r2SCAN meta-GGA run on amorphous InGaZnO4 of low density (4.75 g/cm³), O atom (bonded to 2 In and 2 Zn; 2.84 Å from the defect) at an O vacancy holding two H (charge +2; as one H on metal and a hydroxyl; the missing O was bonded to 1 In and 3 Zn; nearest metals Zn at 1.9 Å, In at 1.9 Å, Zn at 2.0 Å, Zn at 3.1 Å and Zn at 3.2 Å) (remark: such values missed their lab check; a learned potential made the glass) finished: NQCC C_Q for ¹⁷O = 2.04 MHz, EFG asymmetry parameter η = 0.55